Simulation summary

* Rh2O3(100)/Ba4As2O(001) interface: r2SCAN+rVV10 with HSE06 band edges valence offset (film less substrate) -0.863 eV, conduction offset (film less substrate) 0.568 eV
* RbTbS2(10-14)/trigonal SiO2(10-10) interface: r2SCAN+rVV10 with HSE06 band edges (remark: 4f levels left out) valence offset (film less substrate) 4.31 eV, conduction offset (film less substrate) -0.430 eV
* MgF2(100)/CuRhO2(01-12) interface: r2SCAN+rVV10 with HSE06 band edges valence offset (film less substrate) -5.09 eV, conduction offset (film less substrate) 2.25 eV
* Si(100)/NaBr(100) interface: r2SCAN+rVV10 with HSE06 band edges valence offset (film less substrate) 3.08 eV, conduction offset (film less substrate) -1.14 eV
* YBO3(100)/CuGaS2(110) interface: r2SCAN+rVV10 with HSE06 band edges valence offset (film less substrate) -3.15 eV, conduction offset (film less substrate) 1.79 eV
* zinc-blende BN(110)/TiO2(110) (P4_2/mnm) interface: r2SCAN+rVV10 with HSE06 band edges valence offset (film less substrate) 0.810 eV, conduction offset (film less substrate) 3.23 eV
* Mg2SiO4(100)/AlN(10-10) interface: r2SCAN+rVV10 with HSE06 band edges valence offset (film less substrate) -1.56 eV, conduction offset (film less substrate) -0.418 eV
* MgGeO3(110)/Ca2SnO4(111) interface: r2SCAN+rVV10 with HSE06 band edges valence offset (film less substrate) -0.0506 eV, conduction offset (film less substrate) 0.0603 eV
* NaCl(100)/t-ZrO2(001) interface: r2SCAN+rVV10 with HSE06 band edges valence offset (film less substrate) 0.895 eV, conduction offset (film less substrate) 1.89 eV
* P-4m2 InGaP2(112) [zincblende (110)] on I-42d CuGaSe2(110), fit 2: r2SCAN+rVV10 with HSE06 band edges valence offset (film less substrate) -0.0562 eV, conduction offset (film less substrate) 0.361 eV
* AlN(11-20)/CdP2(100) interface: r2SCAN+rVV10 with HSE06 band edges valence offset (film less substrate) -1.69 eV, conduction offset (film less substrate) 1.84 eV
* Cs2O(0001)/rhombohedral InSe(0001) interface: r2SCAN+rVV10 with HSE06 band edges valence offset (film less substrate) 1.04 eV, conduction offset (film less substrate) 2.19 eV
* P21/c La2Si2O7(001) on P42/mnm MgF2(101): r2SCAN+rVV10 with HSE06 band edges valence offset (film less substrate) 2.96 eV, conduction offset (film less substrate) 0.282 eV
* TlErS2(0001)/AlInP2(100) [zincblende (110)] interface: r2SCAN+rVV10 with HSE06 band edges (remark: 4f levels left out) valence offset (film less substrate) 0.716 eV, conduction offset (film less substrate) 0.342 eV
* Ba3As14(010)/AgInS2(110) interface: r2SCAN+rVV10 with HSE06 band edges valence offset (film less substrate) 0.328 eV, conduction offset (film less substrate) 0.632 eV
* CaPtF6(11-20)/CsF(100) interface: r2SCAN+rVV10 with HSE06 band edges valence offset (film less substrate) -1.51 eV, conduction offset (film less substrate) -4.21 eV